{"compound": "cubic aluminium", "space_group": "Fm-3m, #225", "system": "under [210] uniaxial tensile stress", "method": "r²SCAN", "d(Al–Al) (most elongated Al–Al bond, tensile strain ε = 0%) [Å]": 2.820, "d(Al–Al) (most elongated Al–Al bond, tensile strain ε = 1%) [Å]": 2.844, "d(Al–Al) (most elongated Al–Al bond, tensile strain ε = 2.5%) [Å]": 2.880, "d(Al–Al) (most elongated Al–Al bond, tensile strain ε = 5%) [Å]": 2.943, "d(Al–Al) (most elongated Al–Al bond, tensile strain ε = 7.5%) [Å]": 3.010, "d(Al–Al) (most elongated Al–Al bond, tensile strain ε = 10%) [Å]": 3.083}